Relaxed structures from a DFT study of the recoil ejection of F from the surface of TiN(111), with a full layer of F in the places of the next N

They can include metastable forms, forms that only their symmetry keeps from distorting, and reference structures, such as a clean host or a free molecule. Many lattices were held, and may come from another functional. Learned potentials proposed many of the starting structures, and made any amorphous part.

A slab (12 F, 36 N, 12 O and 48 Ti atoms), relaxed in r2SCAN with the first 48 atoms held:
108
Lattice="10.3475 0 0 -5.1737 8.9612 0 0 0 23.4" pbc="T T F"
O 1.725 0 2
O 6.898 0 2
O -0.862 1.494 2
O 4.311 1.494 2
O 1.725 2.987 2
O 6.898 2.987 2
O -0.862 4.481 2
O 4.311 4.481 2
O -3.449 5.974 2
O 1.725 5.974 2
O -0.862 7.468 2
O 4.311 7.468 2
Ti 3.449 0 2.95
Ti 8.623 0 2.95
Ti 0.862 1.494 2.95
Ti 6.036 1.494 2.95
Ti -1.725 2.987 2.95
Ti 3.449 2.987 2.95
Ti 0.862 4.481 2.95
Ti 6.036 4.481 2.95
Ti -1.725 5.974 2.95
Ti 3.449 5.974 2.95
Ti -4.311 7.468 2.95
Ti 0.862 7.468 2.95
N 0 0 4.169
N 5.174 0 4.169
N 2.587 1.494 4.169
N 7.761 1.494 4.169
N 0 2.987 4.169
N 5.174 2.987 4.169
N -2.587 4.481 4.169
N 2.587 4.481 4.169
N 0 5.974 4.169
N 5.174 5.974 4.169
N -2.587 7.468 4.169
N 2.587 7.468 4.169
Ti 1.725 0 5.389
Ti 6.898 0 5.389
Ti -0.862 1.494 5.389
Ti 4.311 1.494 5.389
Ti 1.725 2.987 5.389
Ti 6.898 2.987 5.389
Ti -0.862 4.481 5.389
Ti 4.311 4.481 5.389
Ti -3.449 5.974 5.389
Ti 1.725 5.974 5.389
Ti -0.862 7.468 5.389
Ti 4.311 7.468 5.389
N 3.456 0.003 6.643
N 8.628 0.004 6.647
N 0.86 1.498 6.635
N 6.036 1.496 6.631
N -1.718 2.99 6.643
N 3.454 2.992 6.647
N 0.862 4.483 6.631
N 6.034 4.485 6.635
N -1.72 5.979 6.647
N 3.456 5.977 6.643
N -4.312 7.47 6.631
N 0.86 7.472 6.635
Ti 5.19 0.009 7.892
Ti 2.571 1.487 7.886
Ti 7.744 1.501 7.889
Ti 0.017 2.996 7.892
Ti 5.193 2.985 7.892
Ti 2.57 4.488 7.89
Ti 7.745 4.474 7.887
Ti 0.019 5.972 7.891
Ti 5.19 5.983 7.892
Ti -2.604 7.475 7.89
Ti 2.571 7.461 7.887
Ti -5.155 8.959 7.892
N 1.716 -0.001 9.072
N 6.885 0.002 9.099
N -0.855 1.498 9.143
N 4.321 1.492 9.135
N 1.711 2.989 9.099
N 6.89 2.986 9.072
N -0.853 4.479 9.135
N 4.318 4.485 9.143
N 1.716 5.973 9.072
N 6.885 5.976 9.099
N -0.855 7.472 9.143
N 4.321 7.466 9.135
Ti 3.39 0.013 10.217
Ti 0.919 1.474 10.218
Ti 6.084 1.515 10.217
Ti 3.407 2.977 10.213
Ti 8.564 3 10.217
Ti 0.91 4.502 10.217
Ti 6.092 4.461 10.218
Ti -1.766 5.964 10.213
Ti 3.39 5.987 10.217
Ti 0.919 7.448 10.218
Ti -4.264 7.489 10.217
Ti 3.407 8.951 10.213
F 5.17 0.003 11.41
F 10.333 0.005 11.441
F -0.003 2.99 11.41
F 5.16 2.992 11.441
F -0.014 5.979 11.441
F 5.17 5.977 11.41
F 2.606 1.501 11.521
F 7.785 1.488 11.5
F -2.568 4.488 11.521
F 2.611 4.475 11.5
F -2.563 7.463 11.5
F 2.606 7.475 11.521
